DFT results

Task: estimate the HSEsol result for CsCrAsPTe7 (#1) (remark: doubtful: it includes the strain energy of another functional's geometry).
Answer: energy of mixing from CsCrP2Te7 and CsCrAs2Te7 in the C2 structure 0.878 meV/atom